Computed values

We ran r²SCAN+rVV10 on the band of the symmetric Hf-O stretch of O bonded to C and Hf (one mode per cell) at the reacting site after the step N-H* + Hf(OMe)4 → N-Hf(OMe)3* + MeOH on β-Si3N4(0001) with surface densities of 6.0 nm⁻² for NH2 and 6.0 nm⁻² for NH (1.5 nm² cell) (remark: the product may have lower forms; less sure, as it couples to atoms that were held) and found that its assigned motion's contribution to the vibrational band is 66 %.
We ran r²SCAN+rVV10 on the band of the Ru-C stretch of CH bonded to two C and Ru (the higher in wavenumber of 2 such; 2 modes per cell) at the reacting site before the step O-H* + O-Ru(EtCp)* → (O)2Ru* + EtCpH (earlier: Ru(EtCp)(dmpd) binds at O-H and loses dmpd as Hdmpd; dmpd = 2,4-dimethylpentadienyl) on amorphous SiO2 slab bearing 4.1 OH per square nanometer of surface (1.5 nm² cell) (remark: one small patch, and a learned potential made the glass; less sure, as it couples to atoms that were held) and found that its assigned motion's contribution to the vibrational band is 42 %.